Computed values

compound & symmetry & method & shortest distance from Sb to its first shell of neighbours [Å] & longest distance from Sb to its first shell of neighbours [Å] \\
\hline
Ge2BiSb3Te8 & Cm & r²SCAN & 2.939 & 3.323 \\